First-principles data

TaNbRh<sub>2</sub> (P4/mmm) | DFT (r2SCAN) | permittivity at 633 nm (ε1): 8.2 | permittivity at 633 nm (ε2): 33
CaNiSi2 (P63/mmc) | DFT (r2SCAN) | permittivity at 633 nm (ε1): 0.94 | permittivity at 633 nm (ε2): 16
Ca<sub>3</sub>Ga<sub>2</sub>Si<sub>2</sub> (Immm) | DFT (r2SCAN) | permittivity at 633 nm (ε1): 13 | permittivity at 633 nm (ε2): 12
Sc3HfAl8 (R3m) | DFT (r2SCAN) | permittivity at 633 nm (ε1): 0.37 | permittivity at 633 nm (ε2): 40
Ca6AuIn5 (Cmmm) | DFT (r2SCAN) | permittivity at 633 nm (ε1): -8.4 | permittivity at 633 nm (ε2): 12
Hf2Ta2C3 (C2/m) | DFT (r2SCAN) | permittivity at 633 nm (ε1): 3.1 | permittivity at 633 nm (ε2): 16
Sr<sub>2</sub>NiPdGa<sub>4</sub> (Amm2) | DFT (r2SCAN) | permittivity at 633 nm (ε1): -5.3 | permittivity at 633 nm (ε2): 9.4
MgPd<sub>14</sub>Sb (P4/mmm) | DFT (r2SCAN) | permittivity at 633 nm (ε1): -12 | permittivity at 633 nm (ε2): 20
Cs<sub>3</sub>NaPb<sub>2</sub>F<sub>9</sub> (P-3m1) | DFT (r2SCAN) | permittivity at 633 nm (ε1): 1.6 | permittivity at 633 nm (ε2): 0.42
Ti2Nb3Al4 (C2/m) | DFT (r2SCAN) | permittivity at 633 nm (ε1): 0.05 | permittivity at 633 nm (ε2): 23
CrB-type ThRh | DFT (r2SCAN) | permittivity at 633 nm (ε1): 2.8 | permittivity at 633 nm (ε2): 25
RhPd<sub>3</sub>Sb<sub>2</sub> (C2/m) | DFT (r2SCAN) | permittivity at 633 nm (ε1): -4.6 | permittivity at 633 nm (ε2): 30